In on Cd's site in AgCuCdSiSe4 in I-4 was studied in DFT-HSE06, where its (+/0) level relative to the valence band maximum equals 1.31 eV and its (+/0) level's depth below the conduction band minimum equals 0.06 eV.

A (111)-oriented surface of antifluorite K2PtCl6 in Fm-3m (outermost layer KCl3, subsurface Pt, from the bulk band edges) was studied in r2SCAN+rVV10, where its ionization potential (IP) equals 6.98 eV.

Within DFT-HSE06, the complex formed by a carbon-on-oxygen substitution and a zirconium-on-silicon substitution (CO–ZrSi) in α-quartz SiO2 in P3_221 (remark: C_O–Zr_Si(+4) has rearranged away from the named sites; C_O–Zr_Si(+4) may not be converged; the host may rearrange around C_O–Zr_Si(+4); a lower state of C_O–Zr_Si(+4) may be missing; shallow levels aren't counted) is found to have a highest stable charge state q_max of 4 e.

A (010)-oriented surface of CaMgB14 in Imma (outermost layer a half layer of CaMg, subsurface B, from the bulk band edges) was studied in DFT-r2SCAN, where its electron affinity (EA) equals 2.66 eV.

Within DFT-r2SCAN, a (201)-oriented surface of Y3ZrZn4 in P4/mmm (outermost layer Zn, subsurface Y, Zn, Y, Zn and Zr) is found to have an E_vac − EF of 3.67 eV.

Within DFT-r2SCAN, a small electron polaron in Ag4P2S7 in C2/c is found to have a polaron self-trapping energy of 0.54 eV, a depth of the level below the bottom of the conduction band of 1.55 eV and a lattice deformation energy of 1.01 eV.

A neutral oxygen-site vacancy (VO) in LiTaO3 in P-1 (Wyckoff 2i, x = 0.46, y = 0.76, z = 0.11, oxygen-rich growth) was studied in DFT-r2SCAN, where its defect formation energy equals 6.06 eV.

Within r2SCAN+U+rVV10, a (001)-oriented surface of CoMoTeO6 in P2_12_12 (outermost layer 2 O, subsurface Mo) is found to have a γ_surf of 0.28 J m⁻².

A (100)-oriented surface of cubic double perovskite Sr2AlSbO6 (outermost layer Sr2O2, subsurface AlSbO4, from the bulk band edges) was studied in DFT-HSE06, where its ionization potential (IP) equals 4.84 eV.

Within DFT-HSE06, an aluminum-on-germanium substitution (AlGe) in Ge(TeO3)2 in P2_1/c is found to have a (0/-) level relative to the valence band maximum of 0.79 eV and a (0/-) level's depth below the conduction band minimum of 4.59 eV.

Within DFT-r2SCAN, a (111)-oriented surface of L12 Fe3Ga (outermost layer Fe3Ga, subsurface Fe3Ga) is found to have a m_loc of the uppermost Fe sites of 2.84 μB.

The (0001) surface of YAuGe in P63mc (ending in Y over Ge) was studied in DFT-r2SCAN, where its E_vac − EF equals 3.53 eV.